Calculated properties

At the HSE06 with spin–orbit coupling level, holes in NaBeAs (P63/mmc, #194) shows a 600 K Seebeck coefficient when doped to 1e+18 carriers per cubic centimeter of 569 μV K⁻¹, a 600 K Seebeck coefficient when doped to 1e+19 carriers per cubic centimeter of 374 μV K⁻¹, a 600 K Seebeck coefficient when doped to 1e+20 carriers per cubic centimeter of 197 μV K⁻¹ and a 600 K Seebeck coefficient when doped to 1e+21 carriers per cubic centimeter of 85 μV K⁻¹.
At the r2SCAN level, Cu3AsO4 (P-43m, #215) (remark: has imaginary modes; without LO-TO splitting) shows an ω_max(Γ) of 706 cm^-1.
According to r2SCAN, the Hf 4f core level of hafnium triselenide (P21/m, #11) (reference: hafnium, in space group 194) has an EB referred to the valence-band maximum (VBM) of 15.29 eV, a XPS binding energy shift of 1.09 eV, an initial-state contribution to the binding energy shift of 0.46 eV and a final-state contribution to the core-level shift of 0.63 eV.
According to r2SCAN, CrUSe3 (Pnma, #62) has a Cr RMS displacement per axis at 0 K of 0.046 Å, a U RMS displacement per axis at 0 K of 0.034 Å and a Se RMS displacement per axis at 0 K of 0.043 Å.
At the r2SCAN level, layered perovskite LiLaTiO4 (at 600 K) shows a cutoff frequency for 50% of the phonon heat transport in 100 nm grains of 133 cm^-1 and a cutoff frequency for 90% of the phonon heat transport in 100 nm grains of 414 cm^-1.
At the HSE06 with spin–orbit coupling level, electrons in strontium hafnate (Imma, #74) shows a 300 K Seebeck coefficient when doped to 1e+18 carriers per cubic centimeter of -443 μV K⁻¹, a 300 K Seebeck coefficient when doped to 1e+19 carriers per cubic centimeter of -250 μV K⁻¹, a 300 K Seebeck coefficient when doped to 1e+20 carriers per cubic centimeter of -93 μV K⁻¹ and a 300 K Seebeck coefficient when doped to 1e+21 carriers per cubic centimeter of -37 μV K⁻¹.
At the r2SCAN level, Ca4SbAsO (I4mm) shows a largest squared electromechanical coupling factor for thickness-shear vibration of 2.7 %, a largest effective e31 of a substrate-clamped film of 0.33 C/m2 and a maximum piezoelectric energy-harvesting figure of merit (FOM) of 0.66 GPa.
According to r²SCAN+U, Ba4CaMn2MoO12 (R3m, #160) (at 300 K) has an a-axis lattice thermal conductivity of a single 100 nm grain of 1.2 W/m-K, an intragrain lattice thermal conductivity along b for a grain size of 100 nm of 1.2 W/m-K and a lattice contribution to the thermal conductivity along c within one grain of size 100 nm of 1.2 W/m-K.
At the HSE06 with spin–orbit coupling level, electrons in BaAg2GeS4 (I-42m, #121) shows a 300 K Seebeck coefficient when doped to 1e+18 carriers per cubic centimeter of -310 μV K⁻¹, a 300 K Seebeck coefficient when doped to 1e+19 carriers per cubic centimeter of -133 μV K⁻¹ and a 300 K Seebeck coefficient when doped to 1e+20 carriers per cubic centimeter of -36 μV K⁻¹.
According to r²SCAN+rVV10, Pd2GeO6 (C2/m, #12) (at 300 K) has a frequency at 50% cumulative lattice thermal conductivity of 101 cm^-1 and a frequency at 90% cumulative lattice thermal conductivity of 227 cm^-1.
According to r²SCAN with spin–orbit coupling, holes in cubic scandium trihydride (remark: The undoped crystal's own electrons and holes change the coefficient by 10 μV/K or more up to 10²¹ per cm³ at 300 K, up to 10²¹ at 600 K and up to 10²¹ at 900 K, and the second set's often at heavier doping and lower temperature too. Those values, of which some even have their sign reversed, hang on the overlap, and on giving electrons and holes the same relaxation time. r2SCAN can close a real gap. HSE06 gives these bands no gap) has a 300 K Seebeck coefficient when doped to 1e+18 carriers per cubic centimeter of -7 μV K⁻¹, a 300 K Seebeck coefficient when doped to 1e+19 carriers per cubic centimeter of -7 μV K⁻¹, a 300 K Seebeck coefficient when doped to 1e+20 carriers per cubic centimeter of -7 μV K⁻¹ and a 300 K Seebeck coefficient when doped to 1e+21 carriers per cubic centimeter of -2 μV K⁻¹.
At the r²SCAN+U and PBEsol+U level, FeSnOS (P4/nmm, #129) (remark: has imaginary modes) shows an optical dielectric constant of 13.2, a real part of the refractive index of 3.64, a birefringence Δn of 1.092, a reflectivity below the band gap of 0.323, an electronic polarizability of 14.5 Å³ per formula unit and a maximum polar LO phonon wavenumber of 460 cm^-1.